Calculated properties

In₅As₃Se₃ in Pmm2 by r2SCAN+rVV10 -> In root mean square displacement (1D RMSD) at 0 K 0.043 angstrom, As root mean square displacement (1D RMSD) at 0 K 0.044 angstrom, Se root mean square displacement (1D RMSD) at 0 K 0.049 angstrom